First-principles data

compound  space group  case  functional  result  measured
FeCoMnNi  #47  same cell size and shape as FeCoPdNi  WC  magnetic moment 1.62 Bohr magnetons per atom  unstrained FeCoMnNi (fcc, Fm-3m): saturation moment per atom 0.19 μB (as-cast, not at 0 K)
Ca₂PI  #166  -  PBE  static dielectric constant ε0 13.0  -
Ga5NAs4  R3m  -  PBE  ρ_calc 5.154 g/cc; mean NN distance 2.331 angstrom; lattice constant a 3.926 angstrom; c 47.96 angstrom; mean N-site bond distance (CN = 4) 2.231 angstrom  -
ordered InGa₀.₅Al₀.₅Se₃  #8  -  PBEsol  ρ_calc 5.528 g/cc; mean NN distance 2.527 angstrom; lattice constant a 16.30 angstrom; b-axis length 3.931 angstrom; c 7.692 angstrom; conventional-cell β 102.7 deg  -
VSSe  -  two-dimensional structure  PBE  electronic DOS in a window of about ±0.2 eV centered on the Fermi energy 0.561 states/eV per atom; DOS spin polarization near EF -4.79 %; largest on-site spin moment 0.571 μ_B  -
ordered GeS₀.₅Te₀.₅  #123  at 3 GPa  PBE  lattice constant a 4.000 angstrom; c 5.661 angstrom; ρ_calc 5.590 g/cc; mean NN distance 2.828 angstrom; minimum distance from Te to its nearest neighbors 2.828 angstrom; largest Te–ligand distance in the first coordination shell 2.830 angstrom  -
Ga₃Al₃As₅Sb  #8  -  PBE+D3(BJ)  formation enthalpy -0.31 eV atom⁻¹  -
Ge₂Si  #156  -  GFN1-xTB (tight binding)  average volume per atom 23.5 Å3/atom  -